Within OFR2, RbO2F2 (C2/m) is found to have a N(E) within ~0.2 eV of EF of 0.871 states/eV per atom.
Within GGA-PBEsol, a (100)-oriented Mg2BaGe2 surface (I4/mmm) (9.2-Å-thick slab) (remark: doubtful) is found to have a N(E) within ~0.2 eV of EF of 0.327 states/eV per atom.
Within HSE06 hybrid DFT, a (001)-oriented Sn2RhLa surface (Cmcm) (9.2-Å-thick slab) is found to have a N(E) within ~0.2 eV of EF of 0.498 states/eV per atom.
Within r2SCAN+SOC, a (110)-oriented MoW2Ge2Si4 surface (I4mm) (4.6-Å-thick slab) is found to have a N(E) within ~0.2 eV of EF of 0.645 states/eV per atom.